Calculated properties

Crystal, Case, Functional, Remark, Result
H/Si(110) at a coverage of one H on every top-layer Si atom, "etch step (*Si)(*SiH)2Si• + NF3(g) → (*Si)(*SiH)2SiF + NF2(g) (the dangling bond taking F from NF3), cell area 1.25 nm²", transition-state theory on HSE06-D3(BJ)//r2SCAN+rVV10 with a CCSD(T) cluster correction, this method missed its lab check on barriers; semilocal DFT tends to lower or remove radicals' barriers, "log10 of the elementary-step rate per free surface site in s⁻¹ from the gas at p = 1 Torr and T = 25 °C -1.2; log10 of the elementary-step rate per free surface site in s⁻¹ from the gas at p = 1 Torr and T = 250 °C 0.7; log10 of the elementary-step rate per free surface site in s⁻¹ from the gas at p = 1 Torr and T = 600 °C 2.0; log10 k (k in s⁻¹, reaction from the adsorbed state, 25 °C) 8.0"
pristine rutile TiO2(110), "ligand transfer O* + COF2 → O-COF* + F*, which hands F to a top Ti atom (originally bonded to 5 O), 1.15 nm² supercell", transition-state theory on ωB97M-V//r2SCAN+rVV10, not checked against measurements; sensitive to the slab's thickness, "log10 of the gas-surface reaction rate per open site in s⁻¹ at 1 Torr and 250 °C, gas phase as the initial state 1.8; log10 of the gas-surface reaction rate per open site in s⁻¹ at 1 Torr and 350 °C, gas phase as the initial state 1.5; log10 of the surface reaction rate constant in s⁻¹ at 150 °C, from the adsorbed state 1.3; log10 of the surface reaction rate constant in s⁻¹ at 250 °C, from the adsorbed state 3.5; log10 of the surface reaction rate constant in s⁻¹ at 350 °C, from the adsorbed state 5.0"
low-cristobalite SiO2(101) carrying 4.9 single (Q³) SiOH groups per 100 Å², "reaction O-B(OiPr)2* + H2O → O-B(OH)(OiPr)* + iPrOH (co-reactant's ligand exchange; following O-H* + B(OiPr)3 → O-B(OiPr)2* + iPrOH; the grafted B is bonded to one O of the surface), cell area 1.63 nm²", transition-state theory on r2SCAN+rVV10, this method missed its lab check on barriers; the products lie above the transition state, common logarithm of the reaction rate in s⁻¹ per open site under 1 Torr of reactant gas at 100 °C 0.6; common logarithm of the reaction rate in s⁻¹ per open site under 1 Torr of reactant gas at 200 °C 0.5; common logarithm of the reaction rate in s⁻¹ per open site under 1 Torr of reactant gas at 300 °C 0.5; common logarithm of the reaction rate in s⁻¹ per open site under 1 Torr of reactant gas at 400 °C 0.5; base-10 logarithm of the forward reaction rate constant (s⁻¹) from the adsorbed complex at 100 °C 3.8; base-10 logarithm of the forward reaction rate constant (s⁻¹) from the adsorbed complex at 200 °C 5.4
bare Au(111) facet, "reaction SiH2Cl2 → SiH2Cl* + Cl* (dissociative adsorption), 1.16 nm² supercell", transition-state theory on rev-vdW-DF2//r2SCAN+rVV10, r2SCAN+rVV10 missed its lab check on barriers; a lower path may exist, "common logarithm of the barrier-crossing frequency per free site, in s⁻¹, from the gas at 1 Torr and 100 °C -10.0; common logarithm of the barrier-crossing frequency per free site, in s⁻¹, from the gas at 1 Torr and 200 °C -7.6; common logarithm of the barrier-crossing frequency per free site, in s⁻¹, from the gas at 1 Torr and 300 °C -6.0; common logarithm of the barrier-crossing frequency per free site, in s⁻¹, from the gas at 1 Torr and 400 °C -4.9; log10 of the surface reaction rate constant in s⁻¹, starting from the adsorbed state, at 100 °C -3.6; log10 of the surface reaction rate constant in s⁻¹, starting from the adsorbed state, at 200 °C -0.4"
"Ge(100)-(2×1), with one SH and one H on each dimer, and every SH on the same side of the row", "reaction S-H* + TiCl4 → S-TiCl3* + HCl (first ligand exchange), 1.28 nm² cell", transition-state theory on rev-vdW-DF2//r2SCAN+rVV10, r2SCAN+rVV10 missed its lab check on barriers, "common logarithm of the barrier-crossing frequency per free site, in s⁻¹, from the gas at 1 Torr and 100 °C -3.9; common logarithm of the barrier-crossing frequency per free site, in s⁻¹, from the gas at 1 Torr and 200 °C -3.0; common logarithm of the barrier-crossing frequency per free site, in s⁻¹, from the gas at 1 Torr and 300 °C -2.3; common logarithm of the barrier-crossing frequency per free site, in s⁻¹, from the gas at 1 Torr and 400 °C -1.9; log10 of the surface reaction rate constant in s⁻¹, starting from the adsorbed state, at 100 °C 4.3; log10 of the surface reaction rate constant in s⁻¹, starting from the adsorbed state, at 200 °C 6.1"
amorphous Si3N4 surface terminated with 4.3 NH2 and 4.3 NH per nm², "etch step (*N)3Si(NH2) + HCl(g) → (*N)3SiCl + NH3(g) (HCl replacing NH2), four-coordinate Si site, Si-N = 1.72/1.75/1.77/1.77 Å in the initial state, 1.72 Å bond dissociates, 1.16 nm² periodic cell", transition-state theory on HSE06-D3(BJ)//r2SCAN+rVV10 with a CCSD(T) cluster correction, "r2SCAN+rVV10 missed its lab check on barriers; a higher saddle may lie on the way; its edge-sharing tetrahedra may be unusually reactive; one patch of a glass that a learned potential made; one site of one small amorphous model; the saddle covers only a later part of the step; the surface is metastable, as it has a lower form", "log10 of the elementary-step rate per free surface site in s⁻¹ from the gas at p = 1 Torr and T = 250 °C -5.1; log10 of the elementary-step rate per free surface site in s⁻¹ from the gas at p = 1 Torr and T = 600 °C -1.9; log10 k (k in s⁻¹, reaction from the adsorbed state, 25 °C) -18.2; log10 k (k in s⁻¹, reaction from the adsorbed state, 250 °C) -4.6; log10 k (k in s⁻¹, reaction from the adsorbed state, 600 °C) 2.6"
4H-SiC(0001) with a single hydrogen atom chemisorbed on each first-layer Si atom, "etch step (*C)3Si• + CH2F2(g) → (*C)3SiF + CH2F(g) (the dangling bond taking F from CH2F2), cell area 0.98 nm²", transition-state theory on r2SCAN+rVV10, this method missed its lab check on barriers; on the hexagonally stacked one of this polytype's two terraces; semilocal DFT tends to lower or remove radicals' barriers, "log10 of the elementary-step rate per free surface site in s⁻¹ from the gas at p = 1 Torr and T = 25 °C -8.0; log10 of the elementary-step rate per free surface site in s⁻¹ from the gas at p = 1 Torr and T = 250 °C -3.2; log10 of the elementary-step rate per free surface site in s⁻¹ from the gas at p = 1 Torr and T = 600 °C -0.4; log10 k (k in s⁻¹, reaction from the adsorbed state, 25 °C) 0.1"
pristine bixbyite In2O3(111) surface, "ligand transfer O* + CF4 → O-CF3* + F*, which hands F to a top In atom (originally bonded to 5 O), 1.78 nm² supercell", transition-state theory on r2SCAN+rVV10, not checked against measurements; the ligand ends on another atom, "log10 of the gas-surface reaction rate per open site in s⁻¹ at 1 Torr and 150 °C, gas phase as the initial state -22.4; log10 of the gas-surface reaction rate per open site in s⁻¹ at 1 Torr and 250 °C, gas phase as the initial state -17.7; log10 of the gas-surface reaction rate per open site in s⁻¹ at 1 Torr and 350 °C, gas phase as the initial state -14.4; log10 of the surface reaction rate constant in s⁻¹ at 150 °C, from the adsorbed state -16.4; log10 of the surface reaction rate constant in s⁻¹ at 250 °C, from the adsorbed state -11.0; log10 of the surface reaction rate constant in s⁻¹ at 350 °C, from the adsorbed state -7.4"
"InN (10-10) surface, otherwise clean", "reaction H2(g) + C2H5* → H* + C2H6(g) (exchange with a surface group; the molecule's H atom bonds to the surface group's C atom, and the rest of the molecule stays on the surface) at a surface In atom, neighbouring N site occupied by H, cell area 1.61 nm²", transition-state theory on HSE06-D3(BJ)//r2SCAN+rVV10, not checked against measurements, "common logarithm of the barrier-crossing frequency per free site, in s⁻¹, from the gas at 1 Torr and 400 °C -3.6; common logarithm of the barrier-crossing frequency per free site, in s⁻¹, from the gas at 1 Torr and 550 °C -2.3; common logarithm of the barrier-crossing frequency per free site, in s⁻¹, from the gas at 1 Torr and 700 °C -1.3"
unpassivated InP(110) surface, "etch step HF(g) → F (on 1 In) + H (on 1 P) (HF splitting its H-F bond, starting over In and P), cell area 1.47 nm²", transition-state theory on HSE06-D3(BJ)//r2SCAN+rVV10, not checked against measurements, "log10 of the elementary-step rate per free surface site in s⁻¹ from the gas at p = 1 Torr and T = 600 °C 4.8; log10 k (k in s⁻¹, reaction from the adsorbed state, 25 °C) 8.1; log10 k (k in s⁻¹, reaction from the adsorbed state, 250 °C) 9.9; log10 k (k in s⁻¹, reaction from the adsorbed state, 600 °C) 10.8"
hydroxylated α-Al2O3(0001) with 15.3 bridging OH per nm², "reaction O-Ti(OiPr)3* + H2O → O-Ti(OH)(OiPr)2* + iPrOH (co-reactant's ligand exchange; following O-H* + Ti(OiPr)4 → O-Ti(OiPr)3* + iPrOH; the grafted Ti is bonded to one O and two OH of the surface), cell area 1.37 nm²", transition-state theory on HSE06-D3(BJ)//r2SCAN+rVV10, r2SCAN+rVV10 missed its lab check on barriers, common logarithm of the reaction rate in s⁻¹ per open site under 1 Torr of reactant gas at 100 °C -5.0; common logarithm of the reaction rate in s⁻¹ per open site under 1 Torr of reactant gas at 200 °C -3.6; common logarithm of the reaction rate in s⁻¹ per open site under 1 Torr of reactant gas at 300 °C -2.7; common logarithm of the reaction rate in s⁻¹ per open site under 1 Torr of reactant gas at 400 °C -2.0; base-10 logarithm of the forward reaction rate constant (s⁻¹) from the adsorbed complex at 100 °C -2.9; base-10 logarithm of the forward reaction rate constant (s⁻¹) from the adsorbed complex at 200 °C 0.3
Si0.5Ge0.5(100)-2×1 capped with one F per dimer atom, "etch step F2(g) → F (on a further Ge) + F (on a further Si), with the surface's Si-Ge and Ge-F parted, and Ge-F formed (the first reaction of F2 near the Si-Si back bond of (*Si)SiF3; once the site has reacted with 2 F2), near the site: one Si atom starts bonded to Si at 2.34, Si at 2.36, Si at 2.38, Ge at 2.40 Å, 1.22 nm² cell", transition-state theory on HSE06-D3(BJ)//r2SCAN+rVV10, r2SCAN+rVV10 missed its lab check on barriers; another bond may react more easily; one random arrangement of the alloy; the saddle may be that of another motion, "log10 of the gas-surface reaction rate per open site in s⁻¹ at 1 Torr and 25 °C, gas phase as the initial state 1.7; log10 of the gas-surface reaction rate per open site in s⁻¹ at 1 Torr and 250 °C, gas phase as the initial state 2.3; log10 of the gas-surface reaction rate per open site in s⁻¹ at 1 Torr and 600 °C, gas phase as the initial state 2.8"
bare (001) surface of β-Mo2N, "etch step CF4(g) → CF3 (on 3 Mo) + F (on 1 Mo) (CF4 breaking its C-F bond), 1.44 nm² supercell", transition-state theory on r2SCAN+rVV10, "not checked against measurements; its electronic state is in doubt; r2SCAN+rVV10's magnetism here may be an artefact; the surface is metastable, as it has a lower form", "log10 of the gas-surface reaction rate per open site in s⁻¹ at 1 Torr and 25 °C, gas phase as the initial state -8.7; log10 of the gas-surface reaction rate per open site in s⁻¹ at 1 Torr and 250 °C, gas phase as the initial state -3.5; log10 of the gas-surface reaction rate per open site in s⁻¹ at 1 Torr and 600 °C, gas phase as the initial state -0.5; log10 of the surface reaction rate constant in s⁻¹ at 25 °C, from the adsorbed state -2.9; log10 of the surface reaction rate constant in s⁻¹ at 250 °C, from the adsorbed state 3.9; log10 of the surface reaction rate constant in s⁻¹ at 600 °C, from the adsorbed state 7.6"
bare InAs(110), "reaction NH3 → NH2* + H* (dissociative adsorption), 1.57 nm² cell", transition-state theory on r2SCAN+rVV10, this method missed its lab check on barriers, "common logarithm of the barrier-crossing frequency per free site, in s⁻¹, from the gas at 1 Torr and 300 °C -4.9; common logarithm of the barrier-crossing frequency per free site, in s⁻¹, from the gas at 1 Torr and 400 °C -3.7; log10 of the surface reaction rate constant in s⁻¹, starting from the adsorbed state, at 100 °C -13.0; log10 of the surface reaction rate constant in s⁻¹, starting from the adsorbed state, at 200 °C -7.5; log10 of the surface reaction rate constant in s⁻¹, starting from the adsorbed state, at 300 °C -3.9; log10 of the surface reaction rate constant in s⁻¹, starting from the adsorbed state, at 400 °C -1.3"
"a-Si2N2O with coverages of 1.7 nm⁻² for NH2, 3.4 nm⁻² for OH and 3.4 nm⁻² for NH", "etch step (*N)(*O)2Si(NH2) + H2O(g) → (*O)2Si(NH2)(OH) + *NH (H2O breaking the Si-N back bond), cleavage of the 1.72 Å bond of the Si initially coordinated by O at 1.63 and 1.64 Å and N at 1.71 and 1.72 Å, cell area 1.18 nm²", transition-state theory on rev-vdW-DF2//r2SCAN+rVV10, "r2SCAN+rVV10 missed its lab check on barriers; a higher saddle may lie on the way; its edge-sharing tetrahedra may be unusually reactive; one patch of a glass that a learned potential made; one site of one small amorphous model; the surface is metastable, as it has a lower form", "log10 of the elementary-step rate per free surface site in s⁻¹ from the gas at p = 1 Torr and T = 250 °C -4.7; log10 of the elementary-step rate per free surface site in s⁻¹ from the gas at p = 1 Torr and T = 600 °C -2.1; log10 k (k in s⁻¹, reaction from the adsorbed state, 25 °C) -11.6; log10 k (k in s⁻¹, reaction from the adsorbed state, 250 °C) -1.3; log10 k (k in s⁻¹, reaction from the adsorbed state, 600 °C) 4.2"
clean m-ZrO2(001), "etch step CCl4(g) → CCl3 (near the surface, with no covalent bond to it) + Cl (on 2 Zr), where the CCl3 is held as a cation (CCl4 breaking its C-Cl bond), 1.07 nm² supercell", transition-state theory on RPBE//r2SCAN+rVV10, "not checked against measurements; the saddle may be that of another motion; the surface is metastable, as it has a lower form", "log10 of the gas-surface reaction rate per open site in s⁻¹ at 1 Torr and 25 °C, gas phase as the initial state -19.9; log10 of the gas-surface reaction rate per open site in s⁻¹ at 1 Torr and 250 °C, gas phase as the initial state -10.6; log10 of the gas-surface reaction rate per open site in s⁻¹ at 1 Torr and 600 °C, gas phase as the initial state -5.5"